DFT results

CaBr2, neutral Br vacancy defect in a sheet, 36-atom host supercell, Br-rich regime by SevenNet-0 (machine-learned potential) -> formation energy 2.8 eV
Al12P9Sb2As [Cm], neutral P-on-Al antisite (site 8 of 8), 24-atom cell, from the pure elements by SevenNet-0 (machine-learned potential) -> formation energy 2.0 eV
beta-Ge3N4 [P63/m], neutral Cu interstitial, 28-atom cell, Ge-rich by MACE-MPA-0 (machine-learned potential) -> formation energy 2.1 eV
As2Se3 [C2/m], neutral Se vacancy defect (site 1 of 3), 30-atom host supercell, As-rich regime by PBE+D3(BJ) -> formation energy 1.4 eV